{"formula": "Si(100)-(2×1), with one H on each dimer atom versus amorphous SiO2 with 4.1 OH per nm²", "case": "initial uptake of tricarbonyl(trimethylenemethane)ruthenium after the inhibitor trimethoxy(propyl)silane (100 Pa; a full layer wherever it stays), precursor at 10 Pa", "xc": "transition-state theory on optB88-vdW//r2SCAN+rVV10 (no better than guessing on published processes)", "remark": "r2SCAN+rVV10 missed its lab check on sticking probabilities; first steps on ideal surfaces, not a film's selectivity; one patch of a glass that a learned potential made; the reference surface relaxed to a lower form; the slab has a lower form; this approach missed its lab check on selectivity; uptake on H-terminated Si is rough", "log10 of the ratio of the uptake rate on H-terminated Si to that on SiO2 at 150 °C": -11.8, "log10 of the ratio of the uptake rate on H-terminated Si to that on SiO2 at 250 °C": 2.2, "log10 of the ratio of the uptake rate on H-terminated Si to that on SiO2 at 350 °C": 1.9}